| crystal | system | functional | remark | result |
|---|---|---|---|---|
| a-In–Ga–Zn–O with cation ratio In:Ga:Zn = 1:2:1 | Ga atom (bonded to 4 O at 1.83 to 1.84 Å), non-defective cell, melt-quench realization 8 | HSE06 on r2SCAN geometries | such values missed their lab check; a learned potential made the glass; the sign means little, as η is near 1 | quadrupole coupling C_Q of ⁷¹Ga 3.5 MHz |
| amorphous InGaO_x (In/Ga = 1/5) | Ga atom (bonded to 4 O; 2.55 Å from the defect) at interstitial H (charge +1; as a hydroxyl; nearest metals Ga at 2.4 Å, Ga at 2.5 Å, Ga at 2.6 Å, In at 2.8 Å and Ga at 2.8 Å) | LAK on r2SCAN geometries | such values missed their lab check; a learned potential made the glass | quadrupole coupling C_Q of ⁷¹Ga 16.8 MHz |
| glassy Ga2O3 | Ga atom (with a share of the trapped electrons; neighbours O at 1.87, 1.96 and 1.98 Å; nearest metal Ga at 2.68 Å; 1.61 Å from the defect) at an O vacancy (charge 0; the missing O was bonded to 3 Ga; nearest metals Ga at 1.6 Å, Ga at 1.8 Å, Ga at 2.1 Å, Ga at 3.1 Å and Ga at 3.3 Å) | HSE06 on r2SCAN geometries | such values missed their lab check; a learned potential made the glass | quadrupole coupling C_Q of ⁷¹Ga -21.6 MHz; field-gradient asymmetry η 0.55 |
| amorphous GaZnO_x (Ga/Zn = 1/2) | Ga atom (bonded to 4 O at 1.80 to 1.88 Å), non-defective cell, melt-quench realization 7 | HSE06 on r2SCAN geometries | such values missed their lab check; a learned potential made the glass | quadrupole coupling C_Q of ⁷¹Ga -8.7 MHz |
| amorphous GaZnO_x (Ga/Zn = 2/1) | Ga atom (bonded to 4 O; to 5 O without the defect; 2.88 Å from the defect) at an O vacancy (charge 0; the missing O was bonded to 3 Ga; nearest metals Ga at 1.3 Å, Ga at 1.8 Å, Ga at 2.9 Å, Zn at 3.4 Å and Ga at 3.5 Å) | r2SCAN | such values missed their lab check; a learned potential made the glass; includes a lasting rearrangement of the glass | quadrupole coupling C_Q of ⁷¹Ga 16.5 MHz; field-gradient asymmetry η 0.56 |
| a-In–Ga–Zn–O with cation ratio In:Ga:Zn = 2:3:1 | Ga atom (bonded to 4 O; 3.83 Å from the defect) at interstitial H (charge -1; as H on metal; nearest metals Ga at 1.9 Å, In at 1.9 Å, Ga at 3.0 Å, Ga at 3.2 Å and Ga at 3.3 Å) | r2SCAN | such values missed their lab check; a learned potential made the glass; usually not the lowest form at this charge | quadrupole coupling C_Q of ⁷¹Ga 9.2 MHz; field-gradient asymmetry η 0.05 |
| amorphous InGaO_x (In/Ga = 1/2) | Ga atom (bonded to 5 O at 1.85 to 2.04 Å), non-defective cell, melt-quench realization 8 | r2SCAN | such values missed their lab check; a learned potential made the glass | quadrupole coupling C_Q of ⁷¹Ga -12.4 MHz; field-gradient asymmetry η 0.47 |
| amorphous GaZnO_x (Ga/Zn = 1/1) | Ga atom (bonded to 4 O; 1.98 Å from the defect) at an O vacancy (charge 0; the missing O was bonded to 2 Ga and 1 Zn; nearest metals Ga at 1.4 Å, Zn at 1.9 Å, Ga at 2.0 Å, Ga at 3.3 Å and Ga at 3.4 Å) | r2SCAN | such values missed their lab check; a learned potential made the glass | quadrupole coupling C_Q of ⁷¹Ga 20.9 MHz; field-gradient asymmetry η 0.73 |
| amorphous GaZnO_x (Ga/Zn = 5/1) | Ga atom (bonded to 6 O; to 5 O without the defect; 2.31 Å from the defect) at interstitial H (charge +1; as a hydroxyl; nearest metals Ga at 2.3 Å, Zn at 2.3 Å, Ga at 2.6 Å, Ga at 2.7 Å and Ga at 2.8 Å) | r2SCAN | such values missed their lab check; a learned potential made the glass; includes a lasting rearrangement of the glass | quadrupole coupling C_Q of ⁷¹Ga 16.8 MHz; field-gradient asymmetry η 0.55 |
| a-In–Ga–Zn–O with cation ratio In:Ga:Zn = 2:1:2 | Ga atom (bonded to 4 O; 2.82 Å from the defect) at an O vacancy (charge +2; the missing O was bonded to 2 In, 1 Ga and 1 Zn; nearest metals Zn at 2.0 Å, Ga at 2.5 Å, In at 2.6 Å, In at 2.7 Å and Ga at 2.8 Å) | r2SCAN | such values missed their lab check; a learned potential made the glass | quadrupole coupling C_Q of ⁷¹Ga 14.7 MHz; field-gradient asymmetry η 0.44 |
| amorphous In-Ga-Zn oxide (In:Ga:Zn = 1:4:1) | Ga atom (bonded to 4 O; 3.25 Å from the defect) at interstitial H (charge +1; as a hydroxyl; nearest metals Ga at 2.4 Å, Zn at 2.5 Å, Ga at 3.1 Å, Ga at 3.2 Å and Ga at 3.3 Å) | HSE06 on r2SCAN geometries | such values missed their lab check; a learned potential made the glass; includes a lasting rearrangement of the glass; the sign means little, as η is near 1 | quadrupole coupling C_Q of ⁷¹Ga -10.9 MHz |
| a-In–Ga–Zn–O with cation ratio In:Ga:Zn = 1:1:4 | Ga atom (bonded to 4 O; 3.56 Å from the defect) at an O vacancy holding one H (charge +1; as H on metal; the missing O was bonded to 1 In and 3 Zn; nearest metals Zn at 1.8 Å, Zn at 1.8 Å, Zn at 2.0 Å, In at 2.4 Å and Ga at 3.6 Å) | LAK on r2SCAN geometries | such values missed their lab check; a learned potential made the glass; the sign means little, as η is near 1 | quadrupole coupling C_Q of ⁷¹Ga 10.0 MHz |
| a-In–Ga–Zn–O with cation ratio In:Ga:Zn = 3:2:1 | Ga atom (with a share of the trapped electrons; neighbours O at 1.87, 1.90 and 2.02 Å; nearest metal Zn at 2.52 Å; 3.63 Å from the defect) at interstitial H (charge -1; as a hydroxyl; nearest metals Ga at 2.4 Å, In at 2.8 Å, Zn at 2.9 Å, Zn at 3.0 Å and Ga at 3.6 Å) | r2SCAN | such values missed their lab check; a learned potential made the glass; it may ionize in a larger cell; metals trap two of the electrons, and in HSE06 such forms are almost never as stable as charge +1; includes a lasting rearrangement of the glass | quadrupole coupling C_Q of ⁷¹Ga 23.9 MHz; field-gradient asymmetry η 0.76 |
| a-In–Ga–Zn–O with cation ratio In:Ga:Zn = 1:3:6 | Ga atom (bonded to 5 O; 3.73 Å from the defect) at an O vacancy with one H 4.0 Å away (charge -1; as H on metal; the missing O was bonded to 2 Ga and 2 Zn; the metals nearest to the vacant site are Ga at 1.3 Å, Zn at 1.8 Å, Zn at 2.0 Å, Zn at 3.1 Å and Ga at 3.6 Å) | LAK on r2SCAN geometries | such values missed their lab check; a learned potential made the glass; metals trap two of the electrons, and in HSE06 such forms are almost never as stable as charge +1; includes a lasting rearrangement of the glass | quadrupole coupling C_Q of ⁷¹Ga 8.3 MHz |
| amorphous In-Ga-Zn oxide (In:Ga:Zn = 1:3:2) | Ga atom (bonded to 6 O; to 5 O without the defect; 2.40 Å from the defect) at interstitial H (charge -1; as a hydroxyl; nearest metals Ga at 2.4 Å, Zn at 2.5 Å, In at 2.6 Å, Zn at 2.8 Å and Zn at 2.8 Å) | r2SCAN | such values missed their lab check; a learned potential made the glass; metals trap two of the electrons, and in HSE06 such forms are almost never as stable as charge +1 | quadrupole coupling C_Q of ⁷¹Ga -12.7 MHz; field-gradient asymmetry η 0.11 |
| amorphous InGaO_x (In/Ga = 2/1) | Ga atom (bonded to 4 O; 2.82 Å from the defect) at interstitial H (charge +1; as a hydroxyl; nearest metals In at 2.5 Å, Ga at 2.6 Å, In at 2.6 Å, Ga at 2.8 Å and In at 2.8 Å) | HSE06 on r2SCAN geometries | such values missed their lab check; a learned potential made the glass | quadrupole coupling C_Q of ⁷¹Ga 14.3 MHz |
| glassy InGaZnO4 | Ga atom (bonded to 6 O; 3.54 Å from the defect) at an O vacancy with one H 2.6 Å away (charge -1; as H on metal; the missing O was bonded to 1 In, 1 Ga and 1 Zn; the metals nearest to the vacant site are In at 1.5 Å, Ga at 1.6 Å, Ga at 2.6 Å, Ga at 3.5 Å and Ga at 3.6 Å) | HSE06 on r2SCAN geometries | such values missed their lab check; a learned potential made the glass; the structure isn't a minimum in HSE06; metals trap two of the electrons, and in HSE06 such forms are almost never as stable as charge +1 | quadrupole coupling C_Q of ⁷¹Ga 7.0 MHz |
| a-In–Ga–Zn–O with cation ratio In:Ga:Zn = 5:1:3 | Ga atom (with a share of the trapped electrons; neighbours O at 1.87, 1.88 and 1.93 Å; nearest metal Zn at 2.46 Å; 1.42 Å from the defect) at an O vacancy (charge 0; the missing O was bonded to 1 In, 1 Ga and 1 Zn; nearest metals Ga at 1.4 Å, Zn at 1.6 Å, In at 2.1 Å, Zn at 3.3 Å and Zn at 3.4 Å) | r2SCAN | such values missed their lab check; a learned potential made the glass | quadrupole coupling C_Q of ⁷¹Ga 15.9 MHz; field-gradient asymmetry η 0.69 |
| a-In–Ga–Zn–O with cation ratio In:Ga:Zn = 4:1:1 | Ga atom (bonded to 4 O; 2.71 Å from the defect) at an O vacancy with one H 4.1 Å away (charge -1; as H on metal; the missing O was bonded to 3 In and 1 Ga; the metals nearest to the vacant site are In at 1.6 Å, In at 1.7 Å, In at 2.5 Å, In at 3.3 Å and In at 3.4 Å) | r2SCAN | such values missed their lab check; a learned potential made the glass; it may ionize in a larger cell; metals trap two of the electrons, and in HSE06 such forms are almost never as stable as charge +1 | quadrupole coupling C_Q of ⁷¹Ga 22.0 MHz; field-gradient asymmetry η 0.30 |
| a-In–Ga–Zn–O with cation ratio In:Ga:Zn = 2:1:1 | Ga atom (bonded to 4 O; 3.95 Å from the defect) at an O vacancy with one H 2.6 Å away (charge -1; as H on metal; the missing O was bonded to 2 In and 2 Zn; the metals nearest to the vacant site are Zn at 1.6 Å, In at 1.9 Å, In at 2.1 Å, Zn at 2.5 Å and Zn at 3.5 Å) | HSE06 on r2SCAN geometries | such values missed their lab check; a learned potential made the glass; metals trap two of the electrons, and in HSE06 such forms are almost never as stable as charge +1 | quadrupole coupling C_Q of ⁷¹Ga 18.1 MHz |